{"compound": "bare TiN(100)", "system": "tricarbonyl(trimethylenemethane)ruthenium adsorbed on a full inhibitor layer of octylphosphonic acid (bound by OctPO3H2 → PC8H18O3* + ½ H2; 5.0 per nm²), less one molecule per cell,, 1.78 nm² cell", "method": "r²SCAN+rVV10", "remark": "its electronic state is in doubt", "shortest distance from the molecule's H to an inhibitor's H [Å]": 2.08, "height of the precursor's Ru above the undisturbed layer's top heavy atom [Å]": 1.9, "net Bader charge of the adsorbed molecule [e]": -0.01}
{"compound": "clean Ru(0001) surface", "system": "bis(ethylcyclopentadienyl)ruthenium adsorbed on a full inhibitor layer of p-toluidine (bound by toluidine → C7H8N* + ½ H2; 1.9 per nm²), lateral cell area: 1.57 nm²", "method": "r²SCAN+rVV10", "shortest distance from the molecule's H to an inhibitor's H [Å]": 2.15, "height of the precursor's Ru above the undisturbed layer's top heavy atom [Å]": 3.2, "net Bader charge of the adsorbed molecule [e]": -0.01}